formula & symmetry & theory & hole Fermi-surface complexity factor from one-shot GW & G0W0 hole effective mass along the lightest direction [m_0] & G0W0 hole effective mass along the heaviest direction [m_0] & assured hole Fermi-surface complexity factor N$_v$*K* at the G₀W₀ level & assured hole density-of-states effective mass (G0W0) [m_0] \\
\hline
NaGaP & C2/m, No. 12 & G0W0@r²SCAN & 2.9 & 0.30 & 1.66 & 2.9 & 1.31 \\
ordered Cd$_{0.8}$Zn$_{0.2}$Se & R3m, No. 160 & G0W0@r²SCAN & 0.9 & 0.57 & 2.97 & 0.9 & 0.75 \\
luzonite-type In$_{0.75}$Ga$_{0.25}$As & P-43m, No. 215 & G0W0@r²SCAN & 1.8 & 0.48 & 0.48 & 1.8 & 0.72 \\
CaSc$_2$O$_4$ & Pnma, No. 62 & G0W0@r²SCAN & 1.4 & 1.54 & 4.55 & 1.4 & 2.73 \\
ordered Ga$_{0.25}$Al$_{0.75}$N & Pmn2$_1$, No. 31 & G0W0@r²SCAN & 2.3 & 0.45 & 3.57 & 2.3 & 1.87 \\
Ca4Bi2O & I4/mmm & G0W0@r²SCAN & 1.4 & 0.27 & 0.41 & 1.4 & 0.39 \\
Hf3SnO8 & P2 & G0W0@r²SCAN & 2.6 & 1.93 & 5.10 & 1.9 & 4.28 \\
CaZn$_2$N$_2$ & P-3m1, No. 164 & G0W0@r²SCAN & 2.4 & 0.68 & 1.31 & 2.4 & 1.46 \\